Computed values

According to rVV10, Li2PbGeTe2SSe in Cm (remark: doubtful: it includes the strain energy of another functional's geometry) has an alloy formation enthalpy from the Cm parent compounds Li2PbGeS3Se and Li2PbGeTe3Se of 13.04 meV/atom.